DFT results

Calculations on the XPS Ir 4f signal of distrontium iridium tetroxide (Sr2IrO4) in I41/acd (reference: iridium, in space group 225) with r²SCAN yield an electron binding energy with the Fermi level taken as zero of 61.27 eV, a core-level shift of 0.47 eV, an initial-state BE shift of 0.38 eV and a core-level shift due to final-state effects of 0.08 eV. With HSE06, we obtain for the XPS Co 2p3/2 signal of Co2Al5 in P63/mmc an electron binding energy with the Fermi level taken as zero of 776.18 eV. With HSE06, we obtain for the Fe 2p3/2 core level of FeTi4S8 in C2/m an electron binding energy with the Fermi level taken as zero of 705.14 eV. With HSE06, we obtain for the XPS Si 2p3/2 signal of C49-titanium disilicide an electron binding energy with the Fermi level taken as zero of 99.52 eV. Calculations on the XPS Al 2p signal of Pt2Al in Pnma (reference: aluminium, in space group 225) with r²SCAN yield an electron binding energy with the Fermi level taken as zero of 72.88 eV, a core-level shift of 0.18 eV, an initial-state BE shift of -0.33 eV and a core-level shift due to final-state effects of 0.51 eV. Calculations on the XPS Ni 2p3/2 signal of B2 nickel monoaluminide with HSE06 yield an electron binding energy with the Fermi level taken as zero of 850.78 eV. Calculations on the XPS Pd 3d5/2 signal of Mg2Pd in Fd-3m with HSE06 yield an electron binding energy with the Fermi level taken as zero of 334.36 eV. With r²SCAN, we obtain for the XPS Pt 4f signal of PtTe in R-3m (reference: platinum, in space group 225) an electron binding energy with the Fermi level taken as zero of 71.75 eV, a core-level shift of 0.68 eV, an initial-state BE shift of -0.01 eV and a core-level shift due to final-state effects of 0.68 eV. With r²SCAN, we obtain for the XPS Ti 2p signal of perovskite Ti3AlC (reference: titanium, in space group 194) an electron binding energy with the Fermi level taken as zero of 453.97 eV, a core-level shift of 0.17 eV, an initial-state BE shift of 0.13 eV and a core-level shift due to final-state effects of 0.04 eV. Calculations on the XPS Fe 2p signal of D03 Fe3Ge (reference: LaFePO, in space group 129) with r²SCAN yield an electron binding energy with the Fermi level taken as zero of 707.03 eV, a core-level shift of 0.23 eV, an initial-state BE shift of 0.15 eV and a core-level shift due to final-state effects of 0.08 eV. Calculations on the XPS Ba 3d5/2 signal of BaPtZn3 in Imma with HSE06 yield an electron binding energy with the Fermi level taken as zero of 776.17 eV. Calculations on the XPS Ni 2p signal of D019 Ni3In (reference: NiAl, in space group 221) with r²SCAN yield an electron binding energy with the Fermi level taken as zero of 851.93 eV, a core-level shift of -0.87 eV, an initial-state BE shift of -0.47 eV and a core-level shift due to final-state effects of -0.40 eV. Calculations on the Rh 3d5/2 core level of CaRh2Ga3 in Cmcm with HSE06 yield an electron binding energy with the Fermi level taken as zero of 305.12 eV. With r²SCAN, we obtain for the Sr 3d core level of SrFeGa3 in Pm-3m (reference: strontium, in space group 225) an electron binding energy with the Fermi level taken as zero of 133.21 eV, a core-level shift of -0.99 eV, an initial-state BE shift of -0.94 eV and a core-level shift due to final-state effects of -0.06 eV. With r²SCAN, we obtain for the XPS Ca 2p signal of CaFeNiAs2 in I-4m2 (reference: calcium, in space group 225) an electron binding energy with the Fermi level taken as zero of 345.93 eV, a core-level shift of -0.27 eV, an initial-state BE shift of -0.69 eV and a core-level shift due to final-state effects of 0.42 eV. With r²SCAN, we obtain for the XPS Ta 4f signal of La3Ta2N6 in I4/mmm (reference: tantalum, in space group 229) an electron binding energy with the Fermi level taken as zero of 23.86 eV, a core-level shift of 2.26 eV, an initial-state BE shift of 1.72 eV and a core-level shift due to final-state effects of 0.54 eV. Calculations on the XPS Si 2p signal of 1T-silicon ditelluride (reference: silicon, in space group 227) with r²SCAN yield an electron binding energy with the Fermi level taken as zero of 99.64 eV, a core-level shift of 0.85 eV, an initial-state BE shift of 1.54 eV and a core-level shift due to final-state effects of -0.69 eV. With r²SCAN, we obtain for the Ti 2p core level of Ti4C3N in Pm-3m (reference: titanium, in space group 194) an electron binding energy with the Fermi level taken as zero of 454.59 eV, a core-level shift of 0.79 eV, an initial-state BE shift of 0.39 eV and a core-level shift due to final-state effects of 0.41 eV. Calculations on the XPS N 1s signal of delta-tantalum(III) nitride in Fm-3m with HSE06 yield an electron binding energy with the Fermi level taken as zero of 398.10 eV. With r²SCAN, we obtain for the N 1s core level of ZrTiN2 in P4/mmm (reference: TiN, in space group 225) an electron binding energy with the Fermi level taken as zero of 397.13 eV, a core-level shift of -0.04 eV, an initial-state BE shift of -0.03 eV and a core-level shift due to final-state effects of -0.01 eV. Calculations on the Ir 4f core level of monoclinic BaIrO3 in C2/m (reference: iridium, in space group 225) with r²SCAN yield an electron binding energy with the Fermi level taken as zero of 61.63 eV, a core-level shift of 0.83 eV, an initial-state BE shift of 0.70 eV and a core-level shift due to final-state effects of 0.13 eV. Calculations on the XPS Pt 4f signal of orthorhombic platinum monogermanide (reference: platinum, in space group 225) with r²SCAN yield an electron binding energy with the Fermi level taken as zero of 72.43 eV, a core-level shift of 1.36 eV, an initial-state BE shift of 0.73 eV and a core-level shift due to final-state effects of 0.63 eV. With r²SCAN, we obtain for the XPS Pt 4f signal of platinum digermanide (PtGe2) in Pnnm (reference: platinum, in space group 225) an electron binding energy with the Fermi level taken as zero of 72.19 eV, a core-level shift of 1.12 eV, an initial-state BE shift of 0.49 eV and a core-level shift due to final-state effects of 0.63 eV. With r²SCAN, we obtain for the XPS P 2p signal of Ni2SnP in Pnma (reference: CoP, in space group 62) an electron binding energy with the Fermi level taken as zero of 128.90 eV, a core-level shift of -0.60 eV, an initial-state BE shift of -0.56 eV and a core-level shift due to final-state effects of -0.04 eV.